Computed values

- Al4NP3 (P3m1): r2SCAN meta-GGA volume 17.8 Å³ per atom
- orthorhombic Ni2Co (Fmmm, no. 69): r2SCAN meta-GGA volume 10.6 Å³ per atom
- monoclinic ordered Sc2GeBr1.5Cl0.5 (Cm, no. 8): rev-vdW-DF2 volume 24.2 Å³ per atom
- monoclinic Bi3Sr6IBr2 (C2/m, no. 12): MACE-MPA-0 (machine-learned potential) volume 40.2 Å³ per atom
- trigonal Ga2Mo3VC2 (P3m1, no. 156): SevenNet-l3i5 (machine-learned potential) volume 13.2 Å³ per atom
- monoclinic Ru3WNbTa (Pm, no. 6): PET-OMat-S (machine-learned potential) volume 15.7 Å³ per atom
- Nb2MoRh (Fm-3m): DFT (PBEsol) volume 15.9 Å³ per atom
- B3 beryllium sulfide, (110)-plane biaxial strain: +1%: r2SCAN+D3(BJ)-ATM volume 14.5 Å³ per atom
- tetragonal AgCrHf (P4/nmm, no. 129): DFT (PBEsol) volume 16.2 Å³ per atom
- tetragonal GaAu2BaGe (I-4m2, no. 119): PET-MAD-S 1.6 (machine-learned potential) volume 23.1 Å³ per atom
- orthorhombic GaTaHf (Fmmm, no. 69): DFT-LDA volume 17.3 Å³ per atom
- tetragonal ordered Sn0.25Ge0.5Si0.25Se2 (P-4, no. 81): MACE-MPA-0 (machine-learned potential) volume 29.7 Å³ per atom